compound, space group, method, remark, E_f [eV atom⁻¹], experiment
rhombohedral SrLi₂Hg₂P₂, "R3̄m, No. 166", LDA, -, -0.47, -
hexagonal GaRbAsH, "P6₃mc, No. 186", LDA, doubtful: it includes the strain energy of another functional's geometry, -0.42, -
hexagonal Ni₅Zn, "P6/mmm, No. 191", PBEsol, -, 0.17, -
orthorhombic Rh₂Cu₂WTi, "Imm2, No. 44", HSE06, doubtful: it includes the strain energy of another functional's geometry, 0.03, -
LaFeCuAl5, Imm2, BLYP, doubtful: it includes the strain energy of another functional's geometry, -0.43, -
ZnTe, P6422, SevenNet-l3i5 (machine-learned potential), -, -0.33, "ZnTe (F-43m): formation enthalpy = -117.57 kJ/mol, or -0.60927 eV/atom"
orthorhombic CuCo₅Pt₂, "Cmmm, No. 65", r2SCAN, -, -0.05, -
trigonal La₂STeH₂, "P3̄m1, No. 164", WC, -, -1.54, -
rhombohedral ordered In₀.₄Al₀.₆As₀.₂Sb₀.₈, "R3m, No. 160", optB88-vdW, -, -0.24, -
tetragonal Al₆CuPtCo, "P4mm, No. 99", LDA, doubtful: it includes the strain energy of another functional's geometry, -0.37, -
rhombohedral Al₃Pd₄Hf, "R3̄m, No. 166", WC, -, -0.82, -
tetragonal CdCs₂GeTe₄, "I4̄2m, No. 121", MACE-MPA-0 (machine-learned potential), -, -0.62, -
orthorhombic Bi₃KCs, "Fmmm, No. 69", LDA, doubtful: it includes the strain energy of another functional's geometry, -0.28, -
rhombohedral InSc₂S, "R3m, No. 160", PET-OMAD-S (machine-learned potential), -, -1.24, -
triclinic ordered TiPtS₃Te₀.₅Se₀.₅, "P1, No. 1", HSE06+D3(BJ), doubtful: it includes the strain energy of another functional's geometry, -0.94, -
tetragonal In₂Sr₄N, "I4₁/amd, No. 141", r2SCAN, -, -0.66, -
rhombohedral Al₂InSc₄N₇, "R3̄m, No. 166", r2SCAN, -, -1.58, -
rhombohedral AuScTe₂, "R3̄m, No. 166", PET-MAD-S 1.6 (machine-learned potential), -, -0.71, -
hexagonal VLuN₂, "P6₃/mmc, No. 194", r2SCAN, -, -1.53, -
orthorhombic Hf₂CuBiN₄, "Cmcm, No. 63", PET-OMat-S (machine-learned potential), -, -0.71, -
orthorhombic Al₂NiCuRh₂, "Cmmm, No. 65", PET-OMat-S (machine-learned potential), -, -0.28, -
Zn2Ge3, C2/m, r2SCAN, -, 0.31, -
rhombohedral W₂Ti₂C₃, "R3m, No. 160", PBEsol, -, -0.44, -
rhombohedral In₄Ca₃O₉, "R32, No. 155", PBEsol, -, -2.11, -
monoclinic SnZnAg₂S₃Te, "Cm, No. 8", PBEsol+D3, doubtful: it includes the strain energy of another functional's geometry, -0.29, -
Sc4GaSeS2, P2/m, vdW-DF2, -, -1.51, -
triclinic C₂₆H₈I₂F₁₄N₂O₄, "P1̄, No. 2", r²SCAN+D4, doubtful: it includes the strain energy of another functional's geometry, -0.71, -
TaMoS2Se2, R3m, rMS-RPBEl, doubtful: it includes the strain energy of another functional's geometry, -0.71, -
orthorhombic Nb₂Si₂CGe₃, "Cmm2, No. 35", r2SCAN, -, 0.28, -
triclinic C₁₄H₁₂N₂S₄, "P1̄, No. 2", BEEF-vdW, doubtful: it includes the strain energy of another functional's geometry, 0.01, -
monoclinic ordered Cs₀.₇₅Na₀.₂₅O₂, "C2/m, No. 12", HSE06, doubtful: it includes the strain energy of another functional's geometry, -0.50, -
tetragonal ordered CuIn₀.₅Ga₀.₅S₂, "I4̄2m, No. 121", LDA, doubtful: it includes the strain energy of another functional's geometry, -0.62, -